r2SCAN meta-GGA gives LaPtNi (#74) a heat of formation of -0.76 eV atom⁻¹.
HSE06 hybrid DFT predicts that ScTaAg (#129) (remark: doubtful: it includes the strain energy of another functional's geometry) has a heat of formation of -0.12 eV atom⁻¹.
r²SCAN+D4+SOC gives Au4Zn (I4/mmm) a heat of formation of -0.11 eV atom⁻¹.
PET-MAD-S 1.6 (machine-learned potential) gives Au₂InScSe₃S (#1) a heat of formation of -0.73 eV atom⁻¹.